Simulation summary

* NiPtSe4 (P1): PBEsol density of electronic states g(E) within roughly 0.4 eV on either side of the Fermi level 0.410 states/eV per atom
* MoIr2Co (I4/mmm): LDA density of electronic states g(E) within roughly 0.4 eV on either side of the Fermi level 1.043 states/eV per atom, spin polarisation in the vicinity of the Fermi level -10.06 %, maximum local spin moment 0.786 Bohr magnetons
* blue gold (AuIn2), Ru at the In position (RuIn), 12.5% Ru-doped: PBEsol density of electronic states g(E) within roughly 0.4 eV on either side of the Fermi level 0.580 states/eV per atom, spin polarisation in the vicinity of the Fermi level -16.32 %, maximum local spin moment 1.172 Bohr magnetons
* WNi6Ga (P4/mmm), neutral Ga monovacancy (VGa), 32-atom simulation cell: r²SCAN+SOC density of electronic states g(E) within roughly 0.4 eV on either side of the Fermi level 0.602 states/eV per atom
* TaNb2WSe8 (Pmm2): r²SCAN+rVV10 density of electronic states g(E) within roughly 0.4 eV on either side of the Fermi level 0.532 states/eV per atom
* Pd7Ag (Fm-3m), neutral antisite Ag on the Pd sublattice (AgPd) (next to 2 Ag and 10 Pd), 32-atom simulation cell: PBEsol density of electronic states g(E) within roughly 0.4 eV on either side of the Fermi level 1.324 states/eV per atom
* NiAs-type TiSe, Pb at the Ti position (PbTi), 1/18 substitution: HSE06 (remark: doubtful: the k-mesh, or the interpolation on it, may be too coarse) density of electronic states g(E) within roughly 0.4 eV on either side of the Fermi level 0.470 states/eV per atom
* TaWS4 (P-6m2): LAK density of electronic states g(E) within roughly 0.4 eV on either side of the Fermi level 0.328 states/eV per atom
* PdAu3Al (C2/m), neutral Pd vacancy, 30-atom cell: r2SCAN density of electronic states g(E) within roughly 0.4 eV on either side of the Fermi level 0.298 states/eV per atom
* SrLa3Al8 (Cm), neutral La vacancy (next to 12 Al, 1 La and 3 Sr), 36-atom cell: HSE06 density of electronic states g(E) within roughly 0.4 eV on either side of the Fermi level 0.455 states/eV per atom
* CaZnGe (P63/mmc), neutral Ge monovacancy (VGe), 24-atom simulation cell: r²SCAN+SOC density of electronic states g(E) within roughly 0.4 eV on either side of the Fermi level 0.324 states/eV per atom
* V2WMoSi8 (P2/m), Ti substituting for V (site 2 of 2), 1 in 4: r2SCAN density of electronic states g(E) within roughly 0.4 eV on either side of the Fermi level 0.305 states/eV per atom
* Pt3Al (Pm-3m), Ti at the Pt position (TiPt), 8.33% Ti-doped: PBEsol density of electronic states g(E) within roughly 0.4 eV on either side of the Fermi level 0.386 states/eV per atom
* La6SnBi (P4/mmm), neutral La vacancy (next to 4 Bi and 8 La), 32-atom cell: r²SCAN-L density of electronic states g(E) within roughly 0.4 eV on either side of the Fermi level 1.297 states/eV per atom
* MoPd2 (I4/mmm), neutral Pd monovacancy (VPd), 27-atom simulation cell: optPBE-vdW density of electronic states g(E) within roughly 0.4 eV on either side of the Fermi level 0.779 states/eV per atom
* Zr3Ti2Sb3 (P63/mcm), Nb substituting for Ti, 1 in 8: PBEsol density of electronic states g(E) within roughly 0.4 eV on either side of the Fermi level 0.904 states/eV per atom
* Ag5Cu3 (Cm): HSE06 density of electronic states g(E) within roughly 0.4 eV on either side of the Fermi level 0.234 states/eV per atom
* CuAuSn (F-43m), neutral Au-on-Cu antisite, 24-atom cell: r2SCAN density of electronic states g(E) within roughly 0.4 eV on either side of the Fermi level 0.331 states/eV per atom
* Hf5GaSb3 (P63/mcm), Sn at the Sb position (SnSb), 1/12 substitution: HSEsol density of electronic states g(E) within roughly 0.4 eV on either side of the Fermi level 0.313 states/eV per atom
* Y10In3Te3 (P-62m), Br at the Te position (BrTe), 1/6 substitution: LDA density of electronic states g(E) within roughly 0.4 eV on either side of the Fermi level 0.842 states/eV per atom
* Ba2MnO4 (I4/mmm): HSE06 (remark: not the ground state) density of electronic states g(E) within roughly 0.4 eV on either side of the Fermi level 0.082 states/eV per atom, spin polarisation in the vicinity of the Fermi level -6.99 %, maximum local spin moment 2.741 Bohr magnetons
* Zr4In2N (I41/amd), Ta substituting for Zr (14-fold site), 1 in 16: r²SCAN+SOC density of electronic states g(E) within roughly 0.4 eV on either side of the Fermi level 0.559 states/eV per atom
* NbWAlC (P-3m1), neutral antisite Al on the Nb sublattice (AlNb), 32-atom simulation cell: r2SCAN density of electronic states g(E) within roughly 0.4 eV on either side of the Fermi level 0.376 states/eV per atom
* Hf6RuGa2 (P-62m), Pb at the Ga position (PbGa), 1/6 substitution: r2SCAN density of electronic states g(E) within roughly 0.4 eV on either side of the Fermi level 0.865 states/eV per atom